Computed values

α-cristobalite SiO2(101) with 4.9 single silanols per nm², W atom (in F4HOW; bonded to O and 4 F, and to O of the surface) of the adsorbed product of the step O-WF5* + H2O → O-WF4(OH)* + HF (earlier: WF6 binds at O-H and loses F as HF), coverage 0.61 per nm² by r2SCAN+rVV10 (remark: the product may have lower forms) => W–O bond length 1.81 Å, d_min(W–F) 1.84 Å, W-F bond length (max) 1.92 Å, W(adsorbate)-O(surface) bond distance 1.85 Å, z coordinate relative to the highest non-hydrogen atom of the slab without adsorbate 1.8 Å